Calculated properties

* niobium trialuminide (I4/mmm, No. 139), F_i migration, F adjacent to 2 Al at the highest saddle for diffusion parallel to the (001) plane: DFT (r2SCAN) QTAIM atomic charge q(F) -1.05 e, V_Bader(F) 9.8 Å³
* reaction Al(OSiH3)(g) + e⁻ → Al⁺(g) + SiH3O(g) + 2e⁻: CCSD(T)//ωB97X-D3(BJ) (remark: not checked against measurements) 0 K thermochemical threshold energy 11.96 eV
* 4H-carborundum, Mn replacing Si (MnSi), lattice site of multiplicity 2 and Wyckoff letter a, bonded to 4 C, bond lengths averaging 1.88 Å: DD-RSH-CAM d_min(Mn–C), q = +1 2.00 angstrom, distance of the Mn atom from the lattice site, charge +1 0.02 angstrom, d_min(Mn–C), q = 0 2.02 angstrom, distance of the Mn atom from the lattice site, charge 0 0.05 angstrom, d_min(Mn–C), q = -1 2.03 angstrom, distance of the Mn atom from the lattice site, charge -1 0.03 angstrom
* shorted parallel-plate capacitor made of (0001)-oriented WZ GaN and (101)-oriented, oxygen-terminated IrO2 electrodes, 8 cation planes thick, rutile IrO2 strained to fit the film, single domain, planes counted from the interface that the polarization points away from: r²SCAN+rVV10 (remark: not checked against measurements; the electrode is strained by up to 5.6%; an interface reacted) avg. cation Bader charge, cation plane no. 1 1.61 e, avg. cation Bader charge, cation plane no. 2 1.61 e, avg. cation Bader charge, cation plane no. 3 1.62 e, avg. cation Bader charge, cation plane no. 4 1.62 e, avg. cation Bader charge, cation plane no. 5 1.62 e, avg. cation Bader charge, cation plane no. 6 1.62 e
* a-In-Zn-O (cation ratio In:Zn = 1:1), interstitial H (charge 0; as H on metal; nearest metals Zn at 1.7 Å, Zn at 1.8 Å, In at 3.0 Å, In at 3.1 Å and Zn at 3.2 Å): HSE06 on r²SCAN geometries (remark: not checked against measurements; a learned potential made the glass; the structure isn't a minimum in HSE06; this form is never the stable one in HSE06) RMS field spread σB of the whole In, Ga and H EPR hyperfine pattern about its center of gravity 16.7 mT, root-mean-square width of the entire electron spin resonance spectrum arising from indium, gallium and hydrogen hyperfine interactions (neglecting the nucleus that broadens it most) 8.6 mT, spin-density participation ratio normalised to a cell of about 160 atoms 0.043
* bare Cu(111), C atom (bonded to H, C and N; 4.3 Å above the adsorbate-free surface's top heavy atom) of intact adsorbed imidazole, coverage 1.14 per nm²: PBEsol ΔSCF on r²SCAN+rVV10 geometries (remark: its lab check passed, but had no case like this; the hole is probably overscreened in this small cell; a charge-transfer final state, so the main line may lie higher) C 1s core-level binding energy relative to EF (calibrated against one experimental peak) 286.23 eV
* reactant complex of the gas-phase ligand exchange Rh(CH2CHCHCH2)Cp + AlH3 → RhH(CH2CHCHCH2) + AlH2Cp, total electron spin 0: ωB97X-D3(BJ) S − S(separated reactants) at 298 K and 1 bar -156.8 J/(mol K), Rh–Al distance for the extra bond between the two reactants 2.70 angstrom, Rh–Al Mayer BO (additional inter-reactant bond) 0.33, C–Al distance for the extra bond between the two reactants 1.98 angstrom, C–Al Mayer BO (additional inter-reactant bond) 0.90, Σq_Hirshfeld (atoms of reactant 1) 0.18 e
* Ti(NH)F3* → Ti(NH)F2* + F* on N/Ti-terminated TiN(100): rev-vdW-DF2 (remark: this method missed its lab check) barrier height from the adsorbed reactant to the transition state 1.61 eV
* C-type yttrium sesquioxide, Pb replacing Y (PbY), lattice site of multiplicity 8 and Wyckoff letter a, bonded to 6 O, bond lengths averaging 2.28 Å: hybrid DFT (HSE06) d_min(Pb–O), q = +1 2.20 angstrom, distance of the Pb atom from the lattice site, charge +1 0.00 angstrom, d_min(Pb–O), q = -2 2.50 angstrom, distance of the Pb atom from the lattice site, charge -2 0.34 angstrom, d_min(Pb–O), q = -3 2.47 angstrom, distance of the Pb atom from the lattice site, charge -3 0.64 angstrom
* a-InGaZnO4 at a low density of 4.75 g/cm³, Zn atom (bonded to 4 O; 3.53 Å from the defect) at an O vacancy (charge +2; the missing O was bonded to 1 In, 1 Ga and 1 Zn; nearest metals In at 2.3 Å, Zn at 2.4 Å, Ga at 2.7 Å, Zn at 2.9 Å and Zn at 3.5 Å): DFT (r2SCAN) (remark: such values missed their lab check; a learned potential made the glass; includes a lasting rearrangement of the glass) ⁶⁷Zn quadrupolar coupling constant C_Q -23.2 MHz, η (EFG) 0.48
* SiO2(101) (α-cristobalite, single SiOH: 4.9 nm⁻²), Cl atom (in Cl3H2HfO3Si; bonded to Hf; one of 3 alike) of the adsorbed product of the step Si-O-H* + HfCl4 → Si-O-HfCl3* + HCl (earlier: SiCl4 binds at O-H and loses Cl as HCl, then H2O replaces the grafted group's Cl with OH, releasing HCl (three times)), surface concentration Γ = 0.61 nm⁻²: HSE06 ΔSCF on r²SCAN+rVV10 geometries (remark: not checked against measurements; the product may have lower forms) Cl 2p3/2 BE shift (reference: Cl attached to Hf in HfCl4 vapor) -1.58 eV
* Pd5CdAs (P4/mmm, No. 123), at the r2SCAN equilibrium geometry: r²SCAN+SOC + Boltzmann transport with a constant mean free path (remark: the same calculation in r2SCAN missed its lab check; a component's sign depends on the scattering that is assumed) ordinary low-field Hall coefficient RH for B ∥ a at 295 K (negative for electrons) 3.74 ×10⁻¹⁰ m³/C, low-field ordinary RH (295 K, H ∥ c) 0.178 ×10⁻¹⁰ m³/C, directional mean of the ordinary Hall coefficient for ωcτ ≪ 1 at 295 K (RH < 0 for electrons) 2.55 ×10⁻¹⁰ m³/C